Calculated properties

Si(100) 2×1 with both atoms of every dimer bearing one F, etch step (*Si)2(*SiF)GeF + HF(g) → (*Si)2GeF2 + *SiHF (HF breaking the Ge-Si dimer bond; Ge in place of the reacting Si atom), A = 1.18 nm² per surface cell by RPBE//r2SCAN+rVV10 (remark: not checked against measurements) -> initial-state adsorption energy E_ads (negative values indicate binding) -0.03 eV, product energy with respect to the separated reactants -0.11 eV